First-principles data

Task: estimate the a dielectric-dependent hybrid+SOC result for the junction between AgNbO<sub>3</sub> and K<sub>x</sub>Na<sub>1−x</sub>TaO<sub>3</sub> (x = 0.5) grown on AgNbO<sub>3</sub>(001) (remark: this method failed a lab check: barrier for electrons).
Answer: conduction band lineup (K<sub>0.5</sub>Na<sub>0.5</sub>TaO<sub>3</sub> measured from AgNbO<sub>3</sub>) 0.715 eV

Task: estimate the a dielectric-dependent hybrid+SOC result for β-Al1.5In0.5O3/β-Al0.5Ga1.5O3 on β-Al0.75Ga1.25O3(001).
Answer: conduction band lineup (β-Al<sub>0.5</sub>Ga<sub>1.5</sub>O<sub>3</sub> measured from β-Al<sub>1.5</sub>In<sub>0.5</sub>O<sub>3</sub>) -0.363 eV, calculated bandgap of β-Al<sub>1.5</sub>In<sub>0.5</sub>O<sub>3</sub> 6.148 eV and calculated bandgap of β-Al<sub>0.5</sub>Ga<sub>1.5</sub>O<sub>3</sub> 5.611 eV

Task: estimate the a dielectric-dependent hybrid+SOC result for the junction between Ba<sub>x</sub>Sr<sub>1−x</sub>TiO<sub>3</sub> (x = 0.5) and KNb<sub>x</sub>Sb<sub>1−x</sub>O<sub>3</sub> (x = 0.25) grown on PrScO<sub>3</sub>(001) (remark: this method failed a lab check: barrier for electrons).
Answer: conduction band lineup (KNb<sub>0.25</sub>Sb<sub>0.75</sub>O<sub>3</sub> measured from Ba<sub>0.5</sub>Sr<sub>0.5</sub>TiO<sub>3</sub>) -0.919 eV

Task: estimate the HSE06+SOC result for the junction between MgS<sub>1−x</sub>Te<sub>x</sub> (x = 0.875) and Zn<sub>0.0625</sub>Cd<sub>0.75</sub>Mg<sub>0.1875</sub>Te grown on CdTe(110).
Answer: conduction band lineup (Zn<sub>0.0625</sub>Cd<sub>0.75</sub>Mg<sub>0.1875</sub>Te measured from MgS<sub>0.125</sub>Te<sub>0.875</sub>) -0.493 eV, valence band lineup (MgS<sub>0.125</sub>Te<sub>0.875</sub> measured from Zn<sub>0.0625</sub>Cd<sub>0.75</sub>Mg<sub>0.1875</sub>Te) -0.503 eV, calculated bandgap of MgS<sub>0.125</sub>Te<sub>0.875</sub> 2.531 eV and calculated bandgap of Zn<sub>0.0625</sub>Cd<sub>0.75</sub>Mg<sub>0.1875</sub>Te 1.535 eV

Task: estimate the HSE06+SOC result for Si0.0625Ge0.9375/Si0.5625Ge0.4375 on Ge(001).
Answer: conduction band lineup (Si<sub>0.5625</sub>Ge<sub>0.4375</sub> measured from Si<sub>0.0625</sub>Ge<sub>0.9375</sub>) -0.399 eV, valence band lineup (Si<sub>0.0625</sub>Ge<sub>0.9375</sub> measured from Si<sub>0.5625</sub>Ge<sub>0.4375</sub>) 0.278 eV, calculated bandgap of Si<sub>0.0625</sub>Ge<sub>0.9375</sub> 0.760 eV and calculated bandgap of Si<sub>0.5625</sub>Ge<sub>0.4375</sub> 0.640 eV

Q: What does HSE06+SOC give for the junction between GaAs<sub>1−x</sub>Sb<sub>x</sub> (x = 0.75) and In<sub>x</sub>Al<sub>1−x</sub>Sb (x = 0.125) grown on InAs(110)?
A: The conduction band lineup (In<sub>0.125</sub>Al<sub>0.875</sub>Sb measured from GaAs<sub>0.25</sub>Sb<sub>0.75</sub>) is 0.655 eV, the valence band lineup (GaAs<sub>0.25</sub>Sb<sub>0.75</sub> measured from In<sub>0.125</sub>Al<sub>0.875</sub>Sb) is 0.195 eV, the calculated bandgap of GaAs<sub>0.25</sub>Sb<sub>0.75</sub> is 0.314 eV and the calculated bandgap of In<sub>0.125</sub>Al<sub>0.875</sub>Sb is 1.164 eV.

Task: estimate the HSE06+SOC result for the junction between Al<sub>x</sub>Ga<sub>1−x</sub>As (x = 0.4375) and In<sub>0.25</sub>Al<sub>0.75</sub>As<sub>0.5625</sub>P<sub>0.4375</sub> grown on GaAs(001).
Answer: conduction band lineup (In<sub>0.25</sub>Al<sub>0.75</sub>As<sub>0.5625</sub>P<sub>0.4375</sub> measured from Al<sub>0.4375</sub>Ga<sub>0.5625</sub>As) -0.235 eV, valence band lineup (Al<sub>0.4375</sub>Ga<sub>0.5625</sub>As measured from In<sub>0.25</sub>Al<sub>0.75</sub>As<sub>0.5625</sub>P<sub>0.4375</sub>) 0.322 eV, calculated bandgap of Al<sub>0.4375</sub>Ga<sub>0.5625</sub>As 1.916 eV and calculated bandgap of In<sub>0.25</sub>Al<sub>0.75</sub>As<sub>0.5625</sub>P<sub>0.4375</sub> 2.003 eV

Task: estimate the a dielectric-dependent hybrid+SOC result for the junction between SrTiO<sub>3</sub> and LaAl<sub>x</sub>Sc<sub>1−x</sub>O<sub>3</sub> (x = 0.75) grown on LaAl<sub>0.75</sub>Sc<sub>0.25</sub>O<sub>3</sub>(001) (remark: this method failed a lab check: barrier for electrons).
Answer: conduction band lineup (LaAl<sub>0.75</sub>Sc<sub>0.25</sub>O<sub>3</sub> measured from SrTiO<sub>3</sub>) 2.164 eV

Task: estimate the a dielectric-dependent hybrid+SOC result for the junction between Ba<sub>x</sub>Pb<sub>1−x</sub>ZrO<sub>3</sub> (x = 0.5) and PbHfO<sub>3</sub> grown on Ba<sub>0.5</sub>Pb<sub>0.5</sub>ZrO<sub>3</sub>(001) (remark: this method failed a lab check: barrier for electrons).
Answer: conduction band lineup (PbHfO<sub>3</sub> measured from Ba<sub>0.5</sub>Pb<sub>0.5</sub>ZrO<sub>3</sub>) -1.093 eV

Q: What does HSE06+SOC give for the junction between Al<sub>0.5625</sub>Ga<sub>0.4375</sub>As<sub>0.8125</sub>P<sub>0.1875</sub> and GaAs grown on GaAs(001)?
A: The conduction band lineup (GaAs measured from Al<sub>0.5625</sub>Ga<sub>0.4375</sub>As<sub>0.8125</sub>P<sub>0.1875</sub>) is -0.225 eV, the valence band lineup (Al<sub>0.5625</sub>Ga<sub>0.4375</sub>As<sub>0.8125</sub>P<sub>0.1875</sub> measured from GaAs) is -0.390 eV, the calculated bandgap of Al<sub>0.5625</sub>Ga<sub>0.4375</sub>As<sub>0.8125</sub>P<sub>0.1875</sub> is 1.920 eV and the calculated bandgap of GaAs is 1.304 eV.

Task: estimate the HSE06+SOC result for the junction between Hg<sub>x</sub>Mg<sub>1−x</sub>S (x = 0.0625) and Zn<sub>0.8125</sub>Mg<sub>0.1875</sub>S<sub>0.375</sub>Se<sub>0.625</sub> grown on GaAs(001).
Answer: conduction band lineup (Zn<sub>0.8125</sub>Mg<sub>0.1875</sub>S<sub>0.375</sub>Se<sub>0.625</sub> measured from Hg<sub>0.0625</sub>Mg<sub>0.9375</sub>S) -0.039 eV, valence band lineup (Hg<sub>0.0625</sub>Mg<sub>0.9375</sub>S measured from Zn<sub>0.8125</sub>Mg<sub>0.1875</sub>S<sub>0.375</sub>Se<sub>0.625</sub>) -1.051 eV, calculated bandgap of Hg<sub>0.0625</sub>Mg<sub>0.9375</sub>S 3.809 eV and calculated bandgap of Zn<sub>0.8125</sub>Mg<sub>0.1875</sub>S<sub>0.375</sub>Se<sub>0.625</sub> 2.719 eV

Q: What does a dielectric-dependent hybrid+SOC give for the junction between Sr<sub>0.5</sub>Pb<sub>0.5</sub>Zr<sub>0.25</sub>Ti<sub>0.75</sub>O<sub>3</sub> and K<sub>0.5</sub>Na<sub>0.5</sub>Ta<sub>0.25</sub>Nb<sub>0.75</sub>O<sub>3</sub> grown on SrTiO<sub>3</sub>(001) (remark: this method failed a lab check: barrier for electrons)?
A: The conduction band lineup (K<sub>0.5</sub>Na<sub>0.5</sub>Ta<sub>0.25</sub>Nb<sub>0.75</sub>O<sub>3</sub> measured from Sr<sub>0.5</sub>Pb<sub>0.5</sub>Zr<sub>0.25</sub>Ti<sub>0.75</sub>O<sub>3</sub>) is -0.492 eV.

Task: estimate the HSE06+SOC result for the junction between GaAs and In<sub>0.5625</sub>Al<sub>0.25</sub>Ga<sub>0.1875</sub>P grown on GaAs(001).
Answer: conduction band lineup (In<sub>0.5625</sub>Al<sub>0.25</sub>Ga<sub>0.1875</sub>P measured from GaAs) 0.266 eV, valence band lineup (GaAs measured from In<sub>0.5625</sub>Al<sub>0.25</sub>Ga<sub>0.1875</sub>P) 0.579 eV, calculated bandgap of GaAs 1.304 eV and calculated bandgap of In<sub>0.5625</sub>Al<sub>0.25</sub>Ga<sub>0.1875</sub>P 2.149 eV

Task: estimate the HSE06+SOC result for the junction between CdTe and Cd<sub>x</sub>Mg<sub>1−x</sub>Te (x = 0.75) grown on CdTe(001).
Answer: conduction band lineup (Cd<sub>0.75</sub>Mg<sub>0.25</sub>Te measured from CdTe) 0.225 eV, valence band lineup (CdTe measured from Cd<sub>0.75</sub>Mg<sub>0.25</sub>Te) 0.152 eV, calculated bandgap of CdTe 1.266 eV and calculated bandgap of Cd<sub>0.75</sub>Mg<sub>0.25</sub>Te 1.643 eV

Task: estimate the HSE06+SOC result for In0.1875Ga0.8125P/Ge on Ge(110) (remark: this method failed a lab check: barrier for electrons).
Answer: conduction band lineup (Ge measured from In<sub>0.1875</sub>Ga<sub>0.8125</sub>P) -0.269 eV

Q: What does a dielectric-dependent hybrid+SOC give for the junction between PbZr<sub>x</sub>Sn<sub>1−x</sub>O<sub>3</sub> (x = 0.25) and LaInO<sub>3</sub> grown on LaInO<sub>3</sub>(001) (remark: this method failed a lab check: barrier for electrons)?
A: The conduction band lineup (LaInO<sub>3</sub> measured from PbZr<sub>0.25</sub>Sn<sub>0.75</sub>O<sub>3</sub>) is 0.915 eV.

Q: What does a dielectric-dependent hybrid+SOC give for SrZr0.75Hf0.25O3/SrZrO3 on SrZrO3(001) (remark: this method failed a lab check: barrier for electrons)?
A: The conduction band lineup (SrZrO<sub>3</sub> measured from SrZr<sub>0.75</sub>Hf<sub>0.25</sub>O<sub>3</sub>) is -0.099 eV.

Task: estimate the a dielectric-dependent hybrid+SOC result for the junction between β-Al<sub>1.25</sub>In<sub>0.5</sub>Ga<sub>0.25</sub>O<sub>3</sub> and β-(Al<sub>x</sub>Ga<sub>1−x</sub>)<sub>2</sub>O<sub>3</sub> (x = 0.125) grown on β-Al<sub>0.25</sub>Ga<sub>1.75</sub>O<sub>3</sub>(010).
Answer: conduction band lineup (β-Al<sub>0.25</sub>Ga<sub>1.75</sub>O<sub>3</sub> measured from β-Al<sub>1.25</sub>In<sub>0.5</sub>Ga<sub>0.25</sub>O<sub>3</sub>) -0.150 eV, calculated bandgap of β-Al<sub>1.25</sub>In<sub>0.5</sub>Ga<sub>0.25</sub>O<sub>3</sub> 5.615 eV and calculated bandgap of β-Al<sub>0.25</sub>Ga<sub>1.75</sub>O<sub>3</sub> 5.310 eV

Q: What does HSE06+SOC give for the junction between InP and In<sub>0.9375</sub>Al<sub>0.0625</sub>As<sub>0.4375</sub>P<sub>0.5625</sub> grown on InP(001)?
A: The conduction band lineup (In<sub>0.9375</sub>Al<sub>0.0625</sub>As<sub>0.4375</sub>P<sub>0.5625</sub> measured from InP) is -0.118 eV, the valence band lineup (InP measured from In<sub>0.9375</sub>Al<sub>0.0625</sub>As<sub>0.4375</sub>P<sub>0.5625</sub>) is -0.233 eV, the calculated bandgap of InP is 1.384 eV and the calculated bandgap of In<sub>0.9375</sub>Al<sub>0.0625</sub>As<sub>0.4375</sub>P<sub>0.5625</sub> is 1.034 eV.

Task: estimate the HSE06+SOC result for the junction between GaAs<sub>0.4375</sub>P<sub>0.5</sub>Sb<sub>0.0625</sub> and Al<sub>x</sub>Ga<sub>1−x</sub>As (x = 0.8125) grown on GaAs(001).
Answer: conduction band lineup (Al<sub>0.8125</sub>Ga<sub>0.1875</sub>As measured from GaAs<sub>0.4375</sub>P<sub>0.5</sub>Sb<sub>0.0625</sub>) -0.044 eV, valence band lineup (GaAs<sub>0.4375</sub>P<sub>0.5</sub>Sb<sub>0.0625</sub> measured from Al<sub>0.8125</sub>Ga<sub>0.1875</sub>As) 0.396 eV, calculated bandgap of GaAs<sub>0.4375</sub>P<sub>0.5</sub>Sb<sub>0.0625</sub> 1.615 eV and calculated bandgap of Al<sub>0.8125</sub>Ga<sub>0.1875</sub>As 1.967 eV

Task: estimate the HSE06+SOC result for AlAs0.8125Sb0.1875/In0.375Al0.625As on InP(001).
Answer: conduction band lineup (In<sub>0.375</sub>Al<sub>0.625</sub>As measured from AlAs<sub>0.8125</sub>Sb<sub>0.1875</sub>) 0.028 eV, valence band lineup (AlAs<sub>0.8125</sub>Sb<sub>0.1875</sub> measured from In<sub>0.375</sub>Al<sub>0.625</sub>As) 0.092 eV, calculated bandgap of AlAs<sub>0.8125</sub>Sb<sub>0.1875</sub> 1.491 eV and calculated bandgap of In<sub>0.375</sub>Al<sub>0.625</sub>As 1.611 eV

Q: What does HSE06+SOC give for Al0.9375Ga0.0625As0.75Sb0.25/In0.375Ga0.625As0.5625Sb0.4375 on InP(001)?
A: The conduction band lineup (In<sub>0.375</sub>Ga<sub>0.625</sub>As<sub>0.5625</sub>Sb<sub>0.4375</sub> measured from Al<sub>0.9375</sub>Ga<sub>0.0625</sub>As<sub>0.75</sub>Sb<sub>0.25</sub>) is -0.432 eV, the valence band lineup (Al<sub>0.9375</sub>Ga<sub>0.0625</sub>As<sub>0.75</sub>Sb<sub>0.25</sub> measured from In<sub>0.375</sub>Ga<sub>0.625</sub>As<sub>0.5625</sub>Sb<sub>0.4375</sub>) is -0.651 eV, the calculated bandgap of Al<sub>0.9375</sub>Ga<sub>0.0625</sub>As<sub>0.75</sub>Sb<sub>0.25</sub> is 1.506 eV and the calculated bandgap of In<sub>0.375</sub>Ga<sub>0.625</sub>As<sub>0.5625</sub>Sb<sub>0.4375</sub> is 0.423 eV.

Task: estimate the a dielectric-dependent hybrid+SOC result for the junction between BaZr<sub>x</sub>Hf<sub>1−x</sub>O<sub>3</sub> (x = 0.25) and LaSc<sub>x</sub>Y<sub>1−x</sub>O<sub>3</sub> (x = 0.25) grown on LaInO<sub>3</sub>(001) (remark: this method failed a lab check: barrier for electrons).
Answer: conduction band lineup (LaSc<sub>0.25</sub>Y<sub>0.75</sub>O<sub>3</sub> measured from BaZr<sub>0.25</sub>Hf<sub>0.75</sub>O<sub>3</sub>) 1.508 eV

Q: What does HSE06+SOC give for the junction between Cd<sub>0.75</sub>Mg<sub>0.25</sub>S<sub>0.3125</sub>Se<sub>0.625</sub>Te<sub>0.0625</sub> and CdS<sub>0.5</sub>Se<sub>0.3125</sub>Te<sub>0.1875</sub> grown on GaSb(001)?
A: The conduction band lineup (CdS<sub>0.5</sub>Se<sub>0.3125</sub>Te<sub>0.1875</sub> measured from Cd<sub>0.75</sub>Mg<sub>0.25</sub>S<sub>0.3125</sub>Se<sub>0.625</sub>Te<sub>0.0625</sub>) is -0.156 eV, the valence band lineup (Cd<sub>0.75</sub>Mg<sub>0.25</sub>S<sub>0.3125</sub>Se<sub>0.625</sub>Te<sub>0.0625</sub> measured from CdS<sub>0.5</sub>Se<sub>0.3125</sub>Te<sub>0.1875</sub>) is -0.265 eV, the calculated bandgap of Cd<sub>0.75</sub>Mg<sub>0.25</sub>S<sub>0.3125</sub>Se<sub>0.625</sub>Te<sub>0.0625</sub> is 1.822 eV and the calculated bandgap of CdS<sub>0.5</sub>Se<sub>0.3125</sub>Te<sub>0.1875</sub> is 1.401 eV.

Task: estimate the HSE06+SOC result for the junction between GaSb and Hg<sub>0.3125</sub>Zn<sub>0.6875</sub>Se<sub>0.5</sub>Te<sub>0.5</sub> grown on GaSb(110) (remark: this method failed a lab check: barrier for electrons).
Answer: conduction band lineup (Hg<sub>0.3125</sub>Zn<sub>0.6875</sub>Se<sub>0.5</sub>Te<sub>0.5</sub> measured from GaSb) -0.398 eV

Task: estimate the HSE06+SOC result for the junction between Al<sub>x</sub>Ga<sub>1−x</sub>As (x = 0.4375) and Al<sub>0.5625</sub>Ga<sub>0.4375</sub>P<sub>0.8125</sub>Sb<sub>0.1875</sub> grown on GaAs(001).
Answer: conduction band lineup (Al<sub>0.5625</sub>Ga<sub>0.4375</sub>P<sub>0.8125</sub>Sb<sub>0.1875</sub> measured from Al<sub>0.4375</sub>Ga<sub>0.5625</sub>As) -0.357 eV, valence band lineup (Al<sub>0.4375</sub>Ga<sub>0.5625</sub>As measured from Al<sub>0.5625</sub>Ga<sub>0.4375</sub>P<sub>0.8125</sub>Sb<sub>0.1875</sub>) 0.076 eV, calculated bandgap of Al<sub>0.4375</sub>Ga<sub>0.5625</sub>As 1.916 eV and calculated bandgap of Al<sub>0.5625</sub>Ga<sub>0.4375</sub>P<sub>0.8125</sub>Sb<sub>0.1875</sub> 1.634 eV

Q: What does HSE06+SOC give for the junction between AlSb and In<sub>0.4375</sub>Ga<sub>0.5625</sub>As<sub>0.5</sub>Sb<sub>0.5</sub> grown on AlSb(001)?
A: The conduction band lineup (In<sub>0.4375</sub>Ga<sub>0.5625</sub>As<sub>0.5</sub>Sb<sub>0.5</sub> measured from AlSb) is -1.074 eV, the valence band lineup (AlSb measured from In<sub>0.4375</sub>Ga<sub>0.5625</sub>As<sub>0.5</sub>Sb<sub>0.5</sub>) is -0.268 eV, the calculated bandgap of AlSb is 1.543 eV and the calculated bandgap of In<sub>0.4375</sub>Ga<sub>0.5625</sub>As<sub>0.5</sub>Sb<sub>0.5</sub> is 0.201 eV.

Q: What does HSE06+SOC give for Al0.875Ga0.125As0.1875Sb0.8125/In0.1875Al0.125Ga0.6875Sb on GaSb(110)?
A: The conduction band lineup (In<sub>0.1875</sub>Al<sub>0.125</sub>Ga<sub>0.6875</sub>Sb measured from Al<sub>0.875</sub>Ga<sub>0.125</sub>As<sub>0.1875</sub>Sb<sub>0.8125</sub>) is -0.308 eV, the valence band lineup (Al<sub>0.875</sub>Ga<sub>0.125</sub>As<sub>0.1875</sub>Sb<sub>0.8125</sub> measured from In<sub>0.1875</sub>Al<sub>0.125</sub>Ga<sub>0.6875</sub>Sb) is -0.509 eV, the calculated bandgap of Al<sub>0.875</sub>Ga<sub>0.125</sub>As<sub>0.1875</sub>Sb<sub>0.8125</sub> is 1.443 eV and the calculated bandgap of In<sub>0.1875</sub>Al<sub>0.125</sub>Ga<sub>0.6875</sub>Sb is 0.627 eV.

Q: What does HSE06+SOC give for the junction between In<sub>0.5625</sub>Ga<sub>0.4375</sub>As<sub>0.5625</sub>Sb<sub>0.4375</sub> and Al<sub>0.9375</sub>Ga<sub>0.0625</sub>As<sub>0.0625</sub>Sb<sub>0.9375</sub> grown on InAs(110)?
A: The conduction band lineup (Al<sub>0.9375</sub>Ga<sub>0.0625</sub>As<sub>0.0625</sub>Sb<sub>0.9375</sub> measured from In<sub>0.5625</sub>Ga<sub>0.4375</sub>As<sub>0.5625</sub>Sb<sub>0.4375</sub>) is 1.016 eV, the valence band lineup (In<sub>0.5625</sub>Ga<sub>0.4375</sub>As<sub>0.5625</sub>Sb<sub>0.4375</sub> measured from Al<sub>0.9375</sub>Ga<sub>0.0625</sub>As<sub>0.0625</sub>Sb<sub>0.9375</sub>) is 0.124 eV, the calculated bandgap of In<sub>0.5625</sub>Ga<sub>0.4375</sub>As<sub>0.5625</sub>Sb<sub>0.4375</sub> is 0.265 eV and the calculated bandgap of Al<sub>0.9375</sub>Ga<sub>0.0625</sub>As<sub>0.0625</sub>Sb<sub>0.9375</sub> is 1.406 eV.

Task: estimate the HSE06+SOC result for the junction between AlP and In<sub>0.125</sub>Al<sub>0.5625</sub>Ga<sub>0.3125</sub>As<sub>0.5</sub>P<sub>0.5</sub> grown on GaAs(001).
Answer: conduction band lineup (In<sub>0.125</sub>Al<sub>0.5625</sub>Ga<sub>0.3125</sub>As<sub>0.5</sub>P<sub>0.5</sub> measured from AlP) 0.467 eV, valence band lineup (AlP measured from In<sub>0.125</sub>Al<sub>0.5625</sub>Ga<sub>0.3125</sub>As<sub>0.5</sub>P<sub>0.5</sub>) -0.392 eV, calculated bandgap of AlP 1.886 eV and calculated bandgap of In<sub>0.125</sub>Al<sub>0.5625</sub>Ga<sub>0.3125</sub>As<sub>0.5</sub>P<sub>0.5</sub> 1.961 eV

Task: estimate the a dielectric-dependent hybrid+SOC result for the junction between SrSnO<sub>3</sub> and Sr<sub>x</sub>Pb<sub>1−x</sub>ZrO<sub>3</sub> (x = 0.5) grown on SrSnO<sub>3</sub>(001) (remark: this method failed a lab check: barrier for electrons).
Answer: conduction band lineup (Sr<sub>0.5</sub>Pb<sub>0.5</sub>ZrO<sub>3</sub> measured from SrSnO<sub>3</sub>) 1.376 eV

Q: What does HSE06+SOC give for the junction between Al<sub>x</sub>Ga<sub>1−x</sub>N (x = 0.5625) and In<sub>x</sub>Al<sub>1−x</sub>N (x = 0.1875) grown on GaN(10−10)?
A: The conduction band lineup (In<sub>0.1875</sub>Al<sub>0.8125</sub>N measured from Al<sub>0.5625</sub>Ga<sub>0.4375</sub>N) is -0.347 eV and the calculated bandgap of Al<sub>0.5625</sub>Ga<sub>0.4375</sub>N is 4.117 eV.